Computed values

Task: estimate the scalar-relativistic CCSD(T) result for an isolated pair of neutral La and Pb atoms (lowest electronic state found, spin-unrestricted) (remark: unlike r2SCAN's).
Answer: net unpaired electron count at an internuclear distance of 0.7 Å 3

Q: What does scalar-relativistic CCSD(T) give for an isolated La⁰–Re⁰ atom pair (lowest electronic state found, spin-unrestricted) (remark: unlike r2SCAN's)?
A: The net unpaired electron count at an internuclear distance of 0.8 Å is 2, the net unpaired electron count at an internuclear distance of 1.8 Å is 0.00 and the net unpaired electron count at an internuclear distance of 2 Å is 0.00.